Calculated properties

Compound & Symmetry & Theory & Calculated band gap [eV] \\
\hline
Sc8Se6TeS5 & #10 & HSE03 & 1.65 \\